Computed values

Task: estimate the HSE06 + transition-state theory with r2SCAN prefactors result for oxygen vacancy in amorphous InGaZnO4 (cooling rate 270 K/ps) (168-atom supercell, sample 6) (remark: a learned potential made the glass; not checked against measurements).
Answer: Ea from an Arrhenius fit of the defect diffusivity over 100–400 °C, charge state +2 1.32 eV and log10 of the frequency factor D0 for diffusion in cm²/s, charge +2, 100–400 °C -1.0